{"compound": "Au2AgIn2Sn", "space_group": "P-4m2, #115", "system": "palladium substituting for tin (PdSn), site fraction 1/4", "method": "PET-OMat-S (machine-learned potential)", "substitution energy [eV]": 0.1}
{"compound": "In3Sn", "space_group": "I4/mmm", "system": "(100) surface, 9.4 Å film", "method": "GGA-PBEsol", "remark": "doubtful", "DOS within ~0.2 eV of E_F [states/eV per atom]": 0.607}
{"compound": "Ni3Al", "space_group": "Pmmn", "system": "(100) surface, 8.1 Å film", "method": "SCAN+rVV10", "remark": "doubtful: it includes the strain energy of another functional's geometry", "specific surface energy [J/m^2]": 2.4}
{"compound": "SrIr2CuGa4", "space_group": "R-3m, #166", "system": "(11-20) surface, 8.5 Å thick film", "method": "GGA-PBEsol", "vacuum work function [eV]": 4.1}